Ge3Si5C4 (Pm), +0.8% biaxial strain in the (100) plane by DFT-r2SCAN -> a-axis length 4.840 Å, cell length b 3.025 Å, c-axis length 11.27 Å, calculated density 4.094 g/cm³, mean nearest-neighbour distance 1.939 Å, smallest first-neighbour distance of silicon 1.845 Å
Pb5STe4 (I4/mmm), at 1 GPa by DFT-PBE -> a-axis length 4.547 Å, c-axis length 32.01 Å, calculated density 7.922 g/cm³, mean nearest-neighbour distance 3.133 Å, smallest first-neighbour distance of sulfur 2.962 Å, longest S bond length in the first coordination shell 3.215 Å
Ga2InP2As (Imm2), -2.4% uniaxial strain along [100] by DFT-PBEsol -> a-axis length 3.882 Å, cell length b 12.02 Å, c-axis length 5.725 Å, calculated density 4.864 g/cm³, mean nearest-neighbour distance 2.402 Å, smallest first-neighbour distance of indium 2.543 Å
SrPbTi2O6 (Amm2), -2% biaxial strain in the (001) plane by DFT-PBEsol -> a-axis length 3.815 Å, cell length b 7.621 Å, c-axis length 8.531 Å, calculated density 6.515 g/cm³, mean nearest-neighbour distance 1.989 Å, smallest first-neighbour distance of lead 2.426 Å
TaGe2 (P6222) by DFT-r2SCAN -> a-axis length 4.972 Å, c-axis length 6.741 Å, calculated density 11.26 g/cm³, mean nearest-neighbour distance 2.659 Å, smallest first-neighbour distance of tantalum 2.673 Å, longest Ta bond length in the first coordination shell 2.897 Å [expt.: a = 4.95, c = 6.74 Å (hexagonal), density = 11.392 g/cm³ (CrSi2 type, X-ray density)]
3R-WSe2, at 3 GPa by PBE+D3(BJ) -> a-axis length 3.254 Å, c-axis length 18.53 Å, calculated density 10.02 g/cm³, mean nearest-neighbour distance 2.523 Å, smallest first-neighbour distance of selenium 2.522 Å, longest Se bond length in the first coordination shell 2.524 Å [expt.: WSe2 (hexagonal, P63/mmc) at ambient pressure: density = 9.2 g/cm³ (298 K)]
GaAlNP (P3m1), -2% biaxial strain in the (0001) plane by DFT (LDA) -> a-axis length 3.386 Å, c-axis length 11.49 Å, calculated density 4.126 g/cm³, mean nearest-neighbour distance 2.039 Å, smallest first-neighbour distance of gallium 1.958 Å, longest Ga bond length in the first coordination shell 2.301 Å
Li2BiAsO6 (R3) by DFT-PBEsol -> a-axis length 5.188 Å, c-axis length 14.15 Å, calculated density 5.945 g/cm³, mean nearest-neighbour distance 1.926 Å
FeNiO2 (C2/m), +0.5% uniaxial strain along [010] by DFT-PBEsol -> a-axis length 5.340 Å, cell length b 2.855 Å, c-axis length 4.984 Å, calculated density 6.692 g/cm³, mean nearest-neighbour distance 2.058 Å, smallest first-neighbour distance of oxygen 2.050 Å
GeSiCSn (P3m1) by rev-vdW-DF2 -> a-axis length 3.354 Å, c-axis length 15.17 Å, calculated density 5.202 g/cm³, mean nearest-neighbour distance 2.176 Å
CrVTe4 (P-6m2) by rev-vdW-DF2 -> a-axis length 3.527 Å, c-axis length 13.55 Å, calculated density 6.979 g/cm³, mean nearest-neighbour distance 2.666 Å
Zn3GeO4 (R3m), +0.5% biaxial strain in the (0001) plane by r2SCAN+rVV10 -> a-axis length 3.307 Å, c-axis length 30.75 Å, calculated density 5.692 g/cm³, mean nearest-neighbour distance 1.968 Å, smallest first-neighbour distance of germanium 1.939 Å, longest Ge bond length in the first coordination shell 1.997 Å
In2Ga3As5 (I-4m2), +1.5% uniaxial strain along [110] by DFT-PBEsol -> a-axis length 4.140 Å, c-axis length 29.09 Å, calculated density 5.419 g/cm³, mean nearest-neighbour distance 2.504 Å, smallest first-neighbour distance of gallium 2.476 Å, longest Ga bond length in the first coordination shell 2.483 Å
BaY2FeO5 (P4/mbm) by PBE+U -> a-axis length 6.571 Å, c-axis length 5.868 Å
monoclinic InGaO3 by DFT-PBE -> a-axis length 13.21 Å, cell length b 3.268 Å, c-axis length 6.093 Å, calculated density 5.999 g/cm³, mean nearest-neighbour distance 1.925 Å, β angle of the conventional unit cell 101.8 °
SnZrNb2S8 (P3m1) by PBE+D3(BJ) -> a-axis length 3.494 Å, c-axis length 22.95 Å, calculated density 4.463 g/cm³, mean nearest-neighbour distance 2.517 Å